rMS-RPBEl predicts that Pd2Pt6Si in Immm has a density of states within about 0.2 eV of the Fermi level of 1.012 states/eV per atom.
DFT-r2SCAN predicts that BPt2 in Pnnm, no. 58 (at p = 4 GPa) has a density of states within about 0.2 eV of the Fermi level of 0.218 states/eV per atom.
DFT-PBEsol gives Li2AgIn in F-43m a density of states within about 0.2 eV of the Fermi level of 0.319 states/eV per atom, a mean Fermi velocity of 10.42 10⁵ m/s, a shear modulus (Hill average) of 21.53 GPa, a Young's modulus (Hill average) of 56.62 GPa, an elastic constant C11 of 61.34 GPa and an elastic constant C12 of 45.79 GPa.
GFN1-xTB (tight binding) gives TiSe3 (titanium triselenide) in Cmcm, no. 63 (under biaxial strain of -1.2% in the (010) plane) a density of states within about 0.2 eV of the Fermi level of 0.244 states/eV per atom, an energy relative to the unstrained cell of 2.067 meV/atom and a mean in-plane stress, positive in tension of -1.562 GPa.
DFT-PBEsol gives PdPt4 in C2/m, no. 12 (+1% strain applied along the [010] axis) a density of states within about 0.2 eV of the Fermi level of 1.830 states/eV per atom, an energy relative to the unstrained cell of 0.824 meV/atom and a uniaxial stress, positive in tension of 1.662 GPa.
r²SCAN-L gives AlPt4Ti5 in P4/mmm, no. 123 a density of states within about 0.2 eV of the Fermi level of 1.137 states/eV per atom.
DFT-HSE06 predicts that AlCa4Ni4 in C2/m, no. 12 (under biaxial strain of +1.5% in the (010) plane) (remark: doubtful) has a density of states within about 0.2 eV of the Fermi level of 0.387 states/eV per atom.
optB88-vdW predicts that ZnCu2Al3 in P4/mmm has a density of states within about 0.2 eV of the Fermi level of 0.294 states/eV per atom.
DFT-HSE06 gives CaSr4Zn in P4/mmm, no. 123 (under biaxial strain of -3.6% in the (001) plane, other dimensions fixed) a density of states within about 0.2 eV of the Fermi level of 0.947 states/eV per atom, an energy relative to the unstrained cell of 13.81 meV/atom and a mean in-plane stress, positive in tension of -1.446 GPa.
DFT-r2SCAN predicts that Co2Si in P-62m has a density of states within about 0.2 eV of the Fermi level of 0.869 states/eV per atom, a spin polarisation near the Fermi level of -66.86 % and a largest spin moment on one atom of 1.255 μB.
DFT-PBEsol gives L12 CrPt3 in Pm-3m (+3% biaxial strain in the (110) plane) a density of states within about 0.2 eV of the Fermi level of 1.264 states/eV per atom, a mean Fermi velocity of 3.041 10⁵ m/s, a spin polarisation near the Fermi level of 57.10 %, a largest spin moment on one atom of 2.736 μB, a magnetocrystalline anisotropy (positive for an easy axis) of 0.590 meV/atom and a magnetocrystalline anisotropy per volume (positive for an easy axis) of 6.322 MJ/m³. In the lab, unstrained CrPt3 (Pm-3m) shows an ordered moment of 2.22 μB (for Cr, 300 K, ordered alloy).
r²SCAN+SOC gives Ca2GaPt2Sn3 in Cm, no. 8 a density of states within about 0.2 eV of the Fermi level of 0.299 states/eV per atom.
DFT-HSE06 predicts that S6TaZr2 in C2/m, no. 12 has a density of states within about 0.2 eV of the Fermi level of 0.241 states/eV per atom.
DFT (LDA) predicts that CuGa2NiPt4 in P4/mmm, no. 123 has a density of states within about 0.2 eV of the Fermi level of 0.534 states/eV per atom.
DFT-r2SCAN gives RhRuTi4 in P4/mmm, no. 123 a density of states within about 0.2 eV of the Fermi level of 0.695 states/eV per atom.
DFT-HSE06 predicts that HfZr4C4As in I4/mmm has a density of states within about 0.2 eV of the Fermi level of 0.145 states/eV per atom.
SOGGA gives eta-AuSn4 in Ccce, no. 68 ([100], [010] shear strain component = +6.75%) a density of states within about 0.2 eV of the Fermi level of 0.436 states/eV per atom.
rev-vdW-DF2 gives Se6Sn2V in C2/m, no. 12 (+2% strain applied along the [010] axis) a density of states within about 0.2 eV of the Fermi level of 0.575 states/eV per atom, a spin polarisation near the Fermi level of 49.23 %, a largest spin moment on one atom of 0.928 μB, an energy relative to the unstrained cell of 1.874 meV/atom and a uniaxial stress, positive in tension of 1.182 GPa.
DFT-PBEsol gives AgLiNi2Sc4 in R-3m, no. 166 a density of states within about 0.2 eV of the Fermi level of 0.721 states/eV per atom, a shear modulus (Hill average) of 33.07 GPa, a Young's modulus (Hill average) of 88.18 GPa, an elastic constant C11 of 133.0 GPa, an elastic constant C12 of 67.72 GPa and an elastic constant C13 of 65.88 GPa.
rMS-RPBEl gives Mo2Se5TeZr in P3m1, no. 156 a density of states within about 0.2 eV of the Fermi level of 0.353 states/eV per atom.
WC gives Hg3Pd4Ta2 in C2/m, no. 12 a density of states within about 0.2 eV of the Fermi level of 0.609 states/eV per atom.
DFT-HSE06 gives alpha-B2CU a density of states within about 0.2 eV of the Fermi level of 0.632 states/eV per atom.
DFT-HSE06 gives Ta4Pt5Pd in P4/mmm (on the lattice of V4Pt5Pd) a density of states within about 0.2 eV of the Fermi level of 0.383 states/eV per atom.
DFT-r2SCAN gives CCrGaV in P-3m1, no. 164 a density of states within about 0.2 eV of the Fermi level of 0.526 states/eV per atom, a shear modulus (Hill average) of 134.3 GPa, a Young's modulus (Hill average) of 328.9 GPa, an elastic constant C11 of 359.9 GPa, an elastic constant C12 of 92.70 GPa and an elastic constant C13 of 135.9 GPa.